We ran r2SCAN on monoclinic ordered SiTe0.5S1.5 in C2, #5 and found that its electron band mass is 0.50 m_e.
When monoclinic BiLaLi2Te4 in P2/m, #10 is calculated with HSE06, the electron band mass is 0.25 m_e.
When tetragonal LaO8TaTi2 in I-4m2, #119 is calculated with PBEsol, the electron band mass is 1.06 m_e.
We ran r2SCAN+D3(BJ) on triclinic Al4GaNP4 in P1, #1 (remark: doubtful) and found that its electron band mass is 0.32 m_e.